gaseous Pd(allyl)(OH), name: (allyl)(hydroxo)palladium
functional: ωB97M-V//ωB97X-D3(BJ)
remark: not checked against measurements
vertical ionization potential: 8.43 eV
ionization energy (adiabatic): 8.23 eV
vertical electron affinity EA_v: 0.46 eV
adiabatic electron affinity: 1.04 eV
anion vertical electron detachment energy (VEDE): 1.39 eV

H2O/Ru(10-11)
functional: detailed balance with unit sticking on r²SCAN+rVV10//rev-vdW-DF2
remark: the same calculation in rev-vdW-DF2 missed its lab check on binding energies
log10(k_des/s⁻¹) at 200 °C: 7.3
log10(k_des/s⁻¹) at 300 °C: 8.5
log10(k_des/s⁻¹) at 400 °C: 9.4

GaF3 (01-12) with one GaF3 unit added, reaction Ga(hfac)2* + F* → GaF(hfac)2(g) at the added Ga atom (originally bonded to 6 F), surface area of 2.01 nm² per cell
functional: HSE06-D3(BJ)//r²SCAN+rVV10
remark: not checked against measurements
energy change on desorption of the etch product: 2.61 eV

ordered In0.75Al0.25As (P-43m), P_As center, alloy with ordered site occupancies, growth conditions best suited to forming the defect, μ_P − μ_P(elemental) = -0.24 eV, μ_As − μ_As(elemental) = 0 eV
functional: r²SCAN+rVV10 with HSE06 band edges
remark: not checked against measurements
energy of formation for net charge 0 with the electron chemical potential at the VBM: 0.23 eV
E_form (EF at midgap): 0.23 eV

scission of SiF3I* into SiF3* and I* on Si-terminated MnP-type RhSi(011) (cell axes ordered b < a < c)
functional: RPBE//rev-vdW-DF2
remark: not checked against measurements
energy of reaction with all species adsorbed separately: -0.92 eV

reaction AlH(N(CH3)3)* → Al(N(CH3)3)* + H* on Al-terminated Al3Ti(110)
functional: harmonic transition-state theory on RPBE//rev-vdW-DF2
remark: the saddle has no imaginary mode on a rigid slab
log10(kf/s⁻¹) at 200 °C: 7.5
log10(kf/s⁻¹) at 300 °C: 8.4
log10(kf/s⁻¹) at 400 °C: 9.1
300 °C reverse rate constant per site at unit coverages, log10(k/s⁻¹): 9.2

the reaction Ni(CO)4* → Ni(CO)3* + CO* on Al/Ni-terminated NiAl(110) precovered with 12.8 Al per nm², 0.94 nm² cell
functional: harmonic transition-state theory on r²SCAN+rVV10//rev-vdW-DF2
remark: the same calculation in rev-vdW-DF2 missed its lab check on clean surfaces' barriers; the surface itself rearranges; an adsorbed state may be short-lived; the saddle has no imaginary mode on a rigid slab; may be too fast, as any rise to the separated fragments isn't counted
log10(kf/s⁻¹) at 200 °C: 4.8
log10(kf/s⁻¹) at 300 °C: 5.8
log10(kf/s⁻¹) at 400 °C: 6.6

aqueous [MnO3(OH)]⁻ ion, tetrahedral, doublet
functional: B3LYP-D4/C-PCM with no outer waters
shortest bond length from Mn to oxo: 1.596 Å
longest bond length from Mn to oxo: 1.624 Å
bond length R(Mn–OH): 1.784 Å

BCl3 on the 2×1 Si(100) surface, each dimer half NH2- and half H-terminated, with the NH2 ends all on one side of the row, molecular adsorption, coverage 0.85 nm⁻²
functional: rev-vdW-DF2//r²SCAN+rVV10
remark: not checked against measurements
adsorption energy (negative if bound): -1.43 eV

tetragonal (P42/nmc) HfO2 with Si on 6.25% of the cation sites and Ce on 6.25% of the cation sites, stress-free, one quasi-random Hf28Si2Ce2O64 cell
functional: r²SCAN+rVV10
remark: the tetragonal cell is distorted, and is tetragonal only on average
effective CN of O: 2.9
mean bond length of oxygen atoms: 2.068 Å

α-cristobalite SiO2(101) surface with a coverage of 4.9 F/nm², etch step (*O)SiF3 + CF2(g) → SiF3-CF2-*O (CF2 inserting into the Si-O back bond; once the site has reacted with 2 HF), simulation cell of 1.63 nm²
functional: r²SCAN+rVV10
remark: so low a frequency is only rough
lower bound on the magnitude of the TS imaginary frequency: 147 cm^-1

wurtzite ZnO (P63mc), Cu on Zn's site next to a vacancy of Zn, in its lowest form at each charge
functional: r2SCAN
remark: not checked against measurements
(2-/-) thermodynamic transition level above the valence band edge: 0.87 eV
pressure derivative of the (-1/-2) level position above the valence-band maximum: 6 meV/GPa
d[EC − ε(-1/-2)]/dP: 4 meV/GPa